Compound, Symmetry, System, Method, Remark, Result
β-Si3N4, P63/m, "substitutional carbon impurity at the silicon site adjacent to a substitutional carbon impurity at the silicon site, charge +1, spin 1/2, about Cs symmetry, nucleus: N with 3 Si at 1.73 to 1.74 Å, 2.79 Å from the atom with the most spin, mean of 2 alike", DD-PBE0 on HSE06 geometries, -, ¹⁴N Fermi contact hyperfine constant 4.35 MHz; ¹⁴N dipolar HFCC A_dip (A∥ = A_iso + 2A_dip) 2.72 MHz; ¹⁴N nuclear quadrupole coupling constant -2.04 MHz; integrated spin magnetization in the atom's Voronoi volume 0.045 electrons
wurtzite GaN, -, "substitutional manganese impurity at the gallium site, charge 0, spin 2, about C3v symmetry, nucleus: N with 1 Mn at 1.91 Å and 3 Ga at 1.97 to 1.98 Å, 1.91 Å from the atom with the most spin", r2SCAN on HSE06 geometries, in a test radical the isotropic part was over 25% off the all-electron value, ¹⁴N Fermi contact hyperfine constant -2.75 MHz; ¹⁴N dipolar HFCC A_dip (A∥ = A_iso + 2A_dip) -1.58 MHz
wurtzite AlN, P63mc, "nitrogen-on-aluminum antisite, charge +1, spin 1/2, about Cs symmetry, nucleus: N with 3 Al at 1.81 to 1.82 Å, 2.53 Å from the atom with the most spin", PBEsol on HSE06 geometries, -, ¹⁴N Fermi contact hyperfine constant 12.3 MHz; ¹⁴N dipolar HFCC A_dip (A∥ = A_iso + 2A_dip) 5.67 MHz; ¹⁴N nuclear quadrupole coupling constant -0.37 MHz; integrated spin magnetization in the atom's Voronoi volume 0.123 electrons